First-principles data

Compound	System	Functional	Remark	Result
reactant complex of the gas-phase ligand exchange Ni(acac)2 + SiCl4 → Ni(acac)Cl + SiCl3OC(CH3)(CHC(CH3)(O))	triplet; acac: acetylacetonate	ωB97X-D3(BJ)	-	total Hirshfeld charge on the first reactant's atoms -0.08 e; net spin population on the first reactant's atoms 1.98
pre-reaction complex of the gas-phase protolysis RuCl4 + (CH3)3CNH2 → Ru((CH3)3CNH)Cl3 + HCl	spin multiplicity 1	ωB97X-D3(BJ)	spin-contaminated	total Hirshfeld charge on the first reactant's atoms -0.23 e; magnitude of the net spin population on the first reactant's atoms 0.01